First-principles data

At the r2SCAN+rVV10 level, the reaction MoCl5 → MoCl4* + Cl* at a full inhibitor layer of butanethiol (bound by BuSH → C4H9S* + ½ H2; 6.5 per nm²) on clean (110)-oriented NiAl surface (0.92 nm² cell) (remark: not checked against measurements; a surface atom is drawn up, over an unknown barrier; the inhibitors move aside, over an unknown barrier) shows a final-state energy with products adsorbed, relative to reactants at infinite separation of 0.25 eV.